At the RPBE//r2SCAN+rVV10 level, the etch step CF3I(g) → CF3 (on 1 O) + I (on 2 Zn) (CF3I breaking its C-I bond) on bare surface of noncrystalline InGaZnO4 (computational cell spanning 1.16 nm² in the surface plane) (remark: not checked against measurements; one patch of a glass that a learned potential made) shows an activation barrier (from the adsorbed state) of 1.50 eV, a transition-state energy (relative to the separated reactants) of 1.31 eV and a reverse barrier of 3.25 eV.
According to transition-state theory on ωB97M-V//r2SCAN+rVV10, the reaction O-H* + Ru(EtCp)(dmpd) → O-Ru(EtCp)* + Hdmpd (Ru(EtCp)(dmpd) = (2,4-dimethylpentadienyl)(ethylcyclopentadienyl)ruthenium) at a full inhibitor layer of (dimethylamino)trimethylsilane (bound by SiMe3(NMe2) + H* → SiC3H9* + C2H7N; 0.7 per nm²) on methylated amorphous SiO2 (a model of SiOCH), with 2.8 Si-CH3 and 1.4 OH per nm² (1.45 nm² cell, gas at 10 Pa) (remark: not checked against measurements; one patch of a glass that a learned potential made; the slab may have a lower form; with estimated vibrations) has a Arrhenius activation energy of desorption of the gaseous product (250 °C) of 1.44 eV and a log10 of the rate constant of desorption of the gaseous product in s⁻¹ (250 °C) of 5.9.
At the rev-vdW-DF2 level, CH3CH2CH2CH2(ads) on CoSi2(111) with Si termination (remark: this method missed its lab check) shows a formation energy (against CH4(g) and H2(g)) of 1.90 eV.
According to PBE0-D3(BJ)//ωB97X-D3(BJ), the gas-phase ion-pair formation e⁻ + Ta(OEt)4 → Ta(OEt)3⁺ + OEt⁻ + e⁻ (remark: not checked against measurements) has a thermochemical threshold energy at 0 K of 7.72 eV.